Computed values

When the (001) surface of TaNb2C3 (I4/mmm) (6.7 Å film) is calculated with LDA, the E$_{vac}$ − E$_F$ is 3.9 eV.

When the (110) surface of MgAgSb (F-43m) (4.6 Å film) is calculated with r²SCAN, the E$_{vac}$ − E$_F$ is 3.9 eV.

When a (11-20) slab of TaPbSe$_2$ (P-6m2, no. 187) (t$_{film}$ = 8.5 Å) is calculated with PBE, the E$_{vac}$ − E$_F$ is 4.0 eV.

When the (100) surface of CoNiSi4 (P4/nmm) (5.6 Å film) is calculated with PBE, the E$_{vac}$ − E$_F$ is 4.9 eV.

We ran BLYP on a (1 0 0) slab of Pt$_3$Au$_2$Cu (C2/m, no. 12) (t$_{film}$ = 17.3 Å) and found that its E$_{vac}$ − E$_F$ is 4.9 eV.

When WN (phase not stated) is measured, the work function is 5 eV. When a (11-20) slab of WC-type tungsten mononitride (t$_{film}$ = 5.7 Å) is calculated with r²SCAN (remark: doubtful), the E$_{vac}$ − E$_F$ is 4.6 eV.

When a (10-10) film of zirconium mononitride (ZrN) (~8 Å thick, outermost Zr replaced by Ta) is calculated with LDA, the E$_{vac}$ − E$_F$ is 4.0 eV.

When a (10-10) slab of palladium ditelluride (PdTe$_2$) (P-3m1, no. 164) (t$_{film}$ = 14.2 Å) is calculated with PBE, the E$_{vac}$ − E$_F$ is 4.8 eV.

We ran rSCAN on a (1 0 0) slab of AuIn$_4$ (C2/m, no. 12) (t$_{film}$ = 9.1 Å) and found that its E$_{vac}$ − E$_F$ is 4.2 eV.

When a (11-20) slab of RhCo (P-6m2, no. 187) (t$_{film}$ = 5.2 Å) is calculated with PBEsol, the E$_{vac}$ − E$_F$ is 4.7 eV.

When a (10-10) slab of LiC$_6$ (P6/mmm, no. 191) (t$_{film}$ = 7.5 Å) is calculated with PBEsol, the E$_{vac}$ − E$_F$ is 5.6 eV.

When a (10-10) slab of NiAs-type BiNi (t$_{film}$ = 10.7 Å) is calculated with PBE, the E$_{vac}$ − E$_F$ is 4.1 eV.

Experimentally, MoSi2 (I4/mmm) has a work function of 4.73 eV. We ran PBEsol on a (0 0 1) slab of tetragonal molybdenum disilicide (t$_{film}$ = 15.6 Å) and found that its E$_{vac}$ − E$_F$ is 4.5 eV.

We ran PBE on a (100) film of Ti2BC (about 9 Å thick (on the ordered crystal's own axes), with Mn for the outermost Ti) and found that its E$_{vac}$ − E$_F$ is 4.3 eV.

We ran LDA on a (0 0 1) slab of MnP-type zirconium monotelluride (t$_{film}$ = 3.5 Å) and found that its E$_{vac}$ − E$_F$ is 4.0 eV.

We ran optB88-vdW on a (0 1 0) slab of PdAuSn$_8$ (C222, no. 21) (t$_{film}$ = 17.3 Å) and found that its E$_{vac}$ − E$_F$ is 4.2 eV.